DFT results

- calcium nitride bromide in R-3m, No. 166: MACE-MPA-0 (machine-learned potential) energy of formation -1.50 eV/atom
- ZrSc4Mg in P4/mmm, No. 123: WC calculated band gap 0.00 eV
- ZnSrCl4 in C2/c, No. 15: PBEsol lattice constant a 9.106 Å, lattice constant b 14.26 Å, lattice constant c 6.439 Å
- Ti4SiC2S in P-6m2, No. 187, P-on-C substitution (P_C), 1 out of 8: HISS density of states within about 0.4 eV of the Fermi level 0.285 states/eV per atom